orthorhombic BrCsI3PbRb (No. 44) | PET-MAD-S 1.6 (machine-learned potential) (remark: doubtful: the cell and its end members may not have kept one structure) | Cs2PbBrI3–Rb2PbBrI3 mixing energy (Immm endmembers as reference): 0.411 meV atom⁻¹